First-principles data

Within LDA against the same mixture, LuRe2BC in Cmcm, #63 (compare: mixture) is found to have a LDA energy relative to the mixture of competing phases of 21 meV atom⁻¹.
Hf2Ti5Al13 in Pmmm, #47 (compare: mixture) was studied in LDA against the same mixture, where its LDA energy relative to the mixture of competing phases equals 12 meV atom⁻¹.